Computed values

a free-standing (001) film of 6 cation layers cut from polar orthorhombic (Pca21) ZrO2, polar axis c, 1×2 cell, with 2 × (OH⁻ added on the positive face and H⁺ added on the negative face), doped with 1 Y for Zr and 1 interstitial H per 53 Å² cell, dopants in the outermost cation layer at the polarization's positive face
functional: r2SCAN+rVV10
remark: not checked against measurements; includes a lasting rearrangement of the host
mean effective coordination number of Y: 4.8
mean bond length of Y: 2.234 Å
mean Bader charge of Y: 2.25 e
shortest distance from Y to H: 4.78 Å
mean change in the bond vectors far from the dopants: 0.01 Å